First-principles data

Zr2Ni6Cu (C2/m) | DFT-r2SCAN | shear modulus μ 78.0 GPa | Young's modulus E 206 GPa | Poisson coefficient 0.32 | ρ_calc 8.64 g/cm³ | incompressibility K 190 GPa | universal anisotropy index (5G_V/GR + KV/KR − 6) 0.40